First-principles data

With r2SCAN+rVV10, we obtain for RuAgSn4 (I422) a total magnetic moment per atom of 0.00 μB per atom.

Calculations on In4SbTe3 (Pm-3m) with r2SCAN+rVV10 yield a total magnetic moment per atom of 0.00 μB per atom.

With HSE06, we obtain for Cu2BeGeS4 (I-42m) a total magnetic moment per atom of 0.00 μB per atom.

With r2SCAN, we obtain for Sr3Rh2 (R-3) (remark: the magnetic order is undecided) a total magnetic moment per atom of 0.08 μB per atom.

Calculations on Ta2Nb3Mo2 (I4mm) with r2SCAN yield a total magnetic moment per atom of 0.00 μB per atom.

Calculations on Mg4Pt2GaGe (P-6m2) with r2SCAN yield a total magnetic moment per atom of 0.00 μB per atom.

Calculations on LiPt3Be2 (P4/mmm) with r2SCAN yield a total magnetic moment per atom of 0.00 μB per atom.

Calculations on ZnCrF5 (C2/c) with r2SCAN+U yield a total magnetic moment per atom of 0.00 μB per atom.

With r2SCAN+rVV10, we obtain for YGaTe2 (R-3m) a total magnetic moment per atom of 0.00 μB per atom.

With optB86b-vdW, we obtain for NbMoS4 (P-6m2) a total magnetic moment per atom of 0.00 μB per atom.

Calculations on La4PdCu3 (Pmm2) with PBEsol yield a total magnetic moment per atom of 0.00 μB per atom.

With r2SCAN+rVV10, we obtain for Bi2Ga2Se5 (P-3m1) a total magnetic moment per atom of 0.00 μB per atom.

Calculations on Sn2As2Te5 (P-3m1) with r2SCAN+rVV10 yield a total magnetic moment per atom of 0.00 μB per atom.

Calculations on Sc4PtGa3 (I4/mmm) with r2SCAN yield a total magnetic moment per atom of 0.00 μB per atom.

With r2SCAN, we obtain for TbNbRu2 (Fm-3m) (remark: 4f moments left out) a total magnetic moment per atom of 0.00 μB per atom.

Calculations on HoPtSi (Pnma) with r2SCAN (remark: 4f moments left out) yield a total magnetic moment per atom of 0.00 μB per atom.

Calculations on Sc2OsZn (Fm-3m) with r2SCAN yield a total magnetic moment per atom of 0.00 μB per atom.

Calculations on Sc3AsTe3 (P21/m) with r2SCAN yield a total magnetic moment per atom of 0.00 μB per atom.

Calculations on NdSiS3 (P21/c) with r2SCAN+rVV10 (remark: 4f moments left out) yield a total magnetic moment per atom of 0.00 μB per atom.

With r2SCAN+rVV10, we obtain for α-strontium metasilicate a total magnetic moment per atom of 0.00 μB per atom.

With r2SCAN, we obtain for Rb4HfO4 (P-1) a total magnetic moment per atom of 0.00 μB per atom.

Calculations on rutile manganese(II) fluoride with r2SCAN+U yield a total magnetic moment per atom of 0.00 μB per atom.

With r2SCAN, we obtain for cubic Laves phase ZrW2 a total magnetic moment per atom of 0.00 μB per atom.

With r2SCAN, we obtain for Rb2AlH2F3 (Cmmm) a total magnetic moment per atom of 0.00 μB per atom.